Simulation summary

Within r²SCAN, IrSr$_{3}$NaO$_{6}$ in R$\bar{3}$c, no. 167 is found to have a gap slope with pressure of -7.4 meV/GPa, a calculated gap slope with log volume of 0.77 eV, a calculated least direct gap slope with log volume of 0.97 eV, a log moment slope with log volume of 0.12 and a hydrostatic bulk modulus of 104 GPa. Li6Be3(BO3)4 in P-1 was studied in r²SCAN, where its gap slope with pressure equals 77.9 meV/GPa, its calculated gap slope with log volume equals -7.12 eV, its calculated least direct gap slope with log volume equals -7.09 eV and its hydrostatic bulk modulus equals 91.4 GPa. Within r²SCAN, PdAgIO$_{6}$ in P$\bar{3}$1c, no. 163 is found to have a gap slope with pressure of -53.1 meV/GPa, a calculated gap slope with log volume of 3.88 eV, a calculated least direct gap slope with log volume of 3.03 eV and a hydrostatic bulk modulus of 73.1 GPa. VMnCa$_{2}$O$_{6}$ in P2$_{1}$/m, no. 11 was studied in r2SCAN+U, where its gap slope with pressure equals -36.0 meV/GPa, its calculated gap slope with log volume equals 5.80 eV, its calculated least direct gap slope with log volume equals 5.97 eV, its log moment slope with log volume equals 0.37 and its hydrostatic bulk modulus equals 161 GPa.